Computed values

## Ti<sub>3</sub>AgAl<sub>4</sub> (P2/m), W substitutional on Ti (WTi) (next to 8 Al and 4 Ti), x_W = 8.33%
DFT-r2SCAN results
density of states within about 0.4 eV of the Fermi level: 0.625 states/eV per atom

## Sc<sub>2</sub>FeAg (P4/mmm), neutral Ag on the Sc site (AgSc), supercell size: 32 atoms
DFT-PBEsol results
density of states within about 0.4 eV of the Fermi level: 0.636 states/eV per atom

## Ca<sub>2</sub>IrPd<sub>3</sub>Sn<sub>4</sub> (P-4m2), In substitutional on Sn (InSn) (site 1 of 3), sublattice concentration 1/16
DFT-PBEsol results
density of states within about 0.4 eV of the Fermi level: 0.456 states/eV per atom

## Mg<sub>7</sub>Y<sub>3</sub>Ru (P6<sub>3</sub>/mmc), Ta substitutional on Y (TaY), sublattice concentration 1/12
DFT-r2SCAN results
density of states within about 0.4 eV of the Fermi level: 0.609 states/eV per atom

## PtBi<sub>2</sub> (P-3m1), neutral Pt interstitial (Pt<sub>i</sub>), supercell size: 27 atoms
DFT-r2SCAN results
density of states within about 0.4 eV of the Fermi level: 0.532 states/eV per atom

## RhAl<sub>3</sub> (P4<sub>2</sub>/mnm), neutral Rh vacancy (VRh), supercell size: 32 atoms
DFT-HSE06 results
density of states within about 0.4 eV of the Fermi level: 0.181 states/eV per atom

## HfTiNbTe6 (Cm)
r2SCAN+D3(BJ) results
density of states within about 0.4 eV of the Fermi level: 0.502 states/eV per atom
shear modulus (Hill average): 16.42 GPa
Young's modulus (Hill average): 41.51 GPa
energy of mixing from Hf2NbTe6 and Ti2NbTe6 in the C2/m structure: 3.872 meV/atom
Poisson's ratio (Hill average): 0.264

## TaSe3 (P21/m)
rMS-RPBEl results
density of states within about 0.4 eV of the Fermi level: 0.183 states/eV per atom

## Zr<sub>4</sub>SnSe<sub>5</sub>Te<sub>5</sub> (P3m1), neutral Se vacancy (VSe) (site 1 of 5), supercell size: 45 atoms
r2SCAN+D3(BJ) results
density of states within about 0.4 eV of the Fermi level: 0.329 states/eV per atom

## CaPd<sub>2</sub>GaGe (P4/nmm), neutral Ge on the Pd site (GePd) (4-fold site), supercell size: 30 atoms
DFT-HSE06 results
density of states within about 0.4 eV of the Fermi level: 0.395 states/eV per atom

## MnB<sub>2</sub> (P6/mmm), Br substitutional on B (BrB), sublattice concentration 1/16
DFT-PBEsol results
density of states within about 0.4 eV of the Fermi level: 0.451 states/eV per atom
spin polarisation near the Fermi level: -10.43 %
net spin moment of the cell: 2.632 μB
largest spin moment on one atom: 2.727 μB

## La<sub>2</sub>Ru<sub>3</sub>RhGe<sub>4</sub> (P-4m2), neutral Ge vacancy (VGe) (next to 1 Ge and 4 Ru), supercell size: 30 atoms
BEEF-vdW results
density of states within about 0.4 eV of the Fermi level: 0.599 states/eV per atom

## Ni<sub>2</sub>CuAl<sub>4</sub> (R3m)
DFT-r2SCAN results
density of states within about 0.4 eV of the Fermi level: 0.454 states/eV per atom

## Ba<sub>3</sub>CaAu (R-3m), Na substitutional on Ca (NaCa), sublattice concentration 1/7
HISS results
density of states within about 0.4 eV of the Fermi level: 1.022 states/eV per atom

## ordered ScRh<sub>2</sub>In<sub>0.5</sub>Al<sub>0.5</sub> (P4/mmm)
DFT-r2SCAN results
density of states within about 0.4 eV of the Fermi level: 0.262 states/eV per atom

## La<sub>5</sub>Ag<sub>4</sub>Zn (P4/mmm)
r2SCAN+D3(BJ) results
density of states within about 0.4 eV of the Fermi level: 0.951 states/eV per atom

## ordered CaCuAs<sub>0.5</sub>Sb<sub>0.5</sub> (P-6m2)
optB88-vdW results
remark: doubtful: the average over energy may be far from the value at the Fermi level itself, and can even change the other way
density of states within about 0.4 eV of the Fermi level: 0.248 states/eV per atom

## Hf<sub>2</sub>In<sub>4</sub>Ga (P4/mbm)
r2SCAN-L results
density of states within about 0.4 eV of the Fermi level: 0.486 states/eV per atom

## Au<sub>4</sub>In<sub>5</sub>Sn<sub>3</sub> (I-42m)
WC results
density of states within about 0.4 eV of the Fermi level: 0.358 states/eV per atom

## B20 PdAl, Pt substitutional on Pd (PtPd), sublattice concentration 1/16
DFT-HSE06 results
density of states within about 0.4 eV of the Fermi level: 0.228 states/eV per atom

## Ca2Ir2GeSi (P4mm)
DFT-r2SCAN results
density of states within about 0.4 eV of the Fermi level: 0.449 states/eV per atom

## La<sub>2</sub>Ag<sub>2</sub>Al<sub>3</sub> (C2/m), Ni substitutional on Al (NiAl) (5-fold site), sublattice concentration 1/12
DFT-r2SCAN results
density of states within about 0.4 eV of the Fermi level: 0.597 states/eV per atom

## Sc<sub>3</sub>Pd<sub>12</sub>Sn (P4/mmm), neutral Pd vacancy (VPd) (site 2 of 5), supercell size: 32 atoms
DFT-r2SCAN results
density of states within about 0.4 eV of the Fermi level: 0.530 states/eV per atom

## Mg3Rh2PdIn3 (P-62m), Ag substituting for Rh, 1 in 6
AM05 results
density of states within about 0.4 eV of the Fermi level: 0.439 states/eV per atom